DFT results

We ran r2SCAN with HSE06 band edges on Al on the Si site (Al_Si) in lanthanum monosilicate (C2/c, No. 15) (in the growth that favours it most) and found that its ΔE_f(q = +1) with the Fermi energy at the VBM is 2.07 eV, its ΔE_f(q = 0) with the Fermi energy at the VBM is 2.08 eV and its ΔE_f(q = -1) with the Fermi energy at the VBM is 3.37 eV.
When a neutral F vacancy defect (Vac_F) in BaAgSF (P4/nmm, No. 129) (F-rich) is calculated with r2SCAN meta-GGA, the E_f is 6.3 eV.
When a single silver impurity atom in Zr3CuO (Cmcm, No. 63) is calculated with r2SCAN meta-GGA (remark: it replaces Cu), the solution energy referenced to the solute chemical potential at saturation is 0.36 eV and the volume change is 5.9 Å³ per solute atom.
We ran r2SCAN meta-GGA on the random-alloy phase of Nb1.524Mo0.476C (P-31m, No. 162) and found that its heat of formation is -0.5 eV/atom.
When the (110) surface of BaAl4Sb2O12 (I4/m) (ending in half a plane of Ba over 3 O, from the bulk band edges) is calculated with r2SCAN meta-GGA, the ionization potential is 6.0 eV.
When O vacancy in Y3TaO7 (Cmcm) (site 16h at 0.2 0.38 0.53) is calculated with r2SCAN with HSE06 band edges (remark: The perfect crystal gains by a distortion that a defect or a carrier set off in another calculation, so it is probably unstable at 0 K, and these numbers are for the undistorted form), the unpaired electron count at charge +2 is 0.00, the unpaired electron count at charge 0 is 0.00, the unpaired electron count at charge -1 is 1 and the unpaired electron count at charge -2 is 0.00.
We ran r2SCAN+rVV10 on a (001) slab of vanadium oxyphosphate (P4/n, No. 85) (O termination above V) and found that its computed E_g(surface) is 2.33 eV.
We ran r2SCAN+rVV10 with HSE06 band edges on an As antisite on the Al site (As_Al) in ordered AlSb0.75As0.25 (P-43m, No. 215) (in the growth that favours it most) and found that its formation energy (E_F = E_g/2) is 2.07 eV.
We ran r2SCAN with HSE06 band edges on an Ag antisite on the K site (Ag_K) in K2Ag4S3 (C2/m, No. 12) (site 4i at 0.31 0 0.16, in the growth that favours it most) and found that its ΔE_f(q = 0) with the Fermi energy at the VBM is 1.06 eV.
When In on the Si site (In_Si) in TiFeRuSi (F-43m, No. 216) is calculated with r2SCAN with HSE06 band edges, the charge-state transition level (0/1-) referenced to the VBM is 0.00 eV and the charge-state transition level (0/1-) under the CBM is 1.37 eV.
We ran r2SCAN meta-GGA on a (111) slab of ScZr3N (Pm-3m, No. 221) (N termination above ScZr3 and, on the other side, ScZr3 termination above N) and found that its averaged surface energy E_surf is 1.74 J/m² and its mean tensile surface stress τ (in-plane average) is -1.8 N/m.
We ran r2SCAN meta-GGA on a (110) slab of scheelite-type hafnium orthosilicate (2 O termination above HfSi) and found that its energy of filled surface states above the top of the valence band is 0.98 eV and its tensile surface stress τ averaged over in-plane directions is -0.6 N/m.